DFT results

[HISS] substitutional C on the O site plus added H near the a-SiO2/a-InGaZnO4 heterointerface (interface model 2), within non-crystalline SiO2, 1.7 Å from interface no. 1 (remark: one site in one model; shallow levels aren't counted; the passivant doesn't stay bonded at the defect; a nearby site is lower; a lower state of another sort isn't counted; includes a wider rearrangement of the stack; a more oxidized form may be more stable): stable charge state q at EF = EV (amorphous InGaZnO4) = 5 e